atomic P on the Si-terminated MnP-type RhSi(011) surface, axes b < a < c, 1.3 P atoms/nm², most stable site by rev-vdW-DF2 -> height of P above the clean surface's top atoms 1.40 Å, distance from P to the nearest Si 2.25 Å, distance from P to the nearest Rh 2.49 Å, Bader charge of P -0.64 e
P_Si in NiSi(010) (Ni/Si-terminated, site depth 1.6 Å), b < a < c setting by rev-vdW-DF2 -> height of P above the clean surface's top atoms -1.63 Å, displacement of P from the lattice site 0.04 Å, distance from P to the nearest Ni 2.18 Å, distance from P to the nearest Si 2.63 Å, Bader charge of P -0.20 e, largest displacement of a host atom 0.09 Å
P in place of one Si atom in the top plane of the Si-terminated TaSi2(10-12) surface by rev-vdW-DF2 -> height of P above the clean surface's top atoms -0.06 Å, displacement of P from the lattice site 0.07 Å, distance from P to the nearest Si 2.48 Å, distance from P to the nearest Ta 2.60 Å, Bader charge of P -0.91 e, largest displacement of a host atom 0.06 Å
single P-for-Cu substitution in the uppermost atomic plane of Cu(100) by rev-vdW-DF2 -> height of P above the clean surface's top atoms 0.00 Å, displacement of P from the lattice site 0.01 Å, distance from P to the nearest Cu 2.50 Å, Bader charge of P -0.47 e, largest displacement of a host atom 0.08 Å